beta-trimagnesium diarsenide
functional: SevenNet-l3i5+D3(BJ) (machine-learned potential)
polycrystalline shear modulus in the Voigt-Reuss-Hill approximation: 23.71 GPa
Hill Young's modulus EH: 62.82 GPa
elastic modulus C11: 102.7 GPa
elastic modulus C12: 56.67 GPa
elastic modulus C13: 38.27 GPa
elastic modulus C33: 77.95 GPa

Cu2InAlO4 (space group Imm2), -1% biaxial strain in the (100) plane
functional: SevenNet-0+D3(BJ) (machine-learned potential)
total energy per atom referenced to zero strain: 2.547 meV/atom
average in-plane stress (σxx + σyy)/2 (tensile > 0): -3.433 GPa

SnSr2S4 (space group Ama2, No. 40)
functional: DFT-PBEsol
remark: doubtful: it includes the strain energy of another functional's geometry
ΔHf: -1.43 eV per atom

ordered GaP0.5As0.5 (space group Pm, No. 6)
functional: PBE0
calculated band gap: 2.63 eV
experiment: GaP0.5As0.5 (alloy, F-43m): band gap 2.05 eV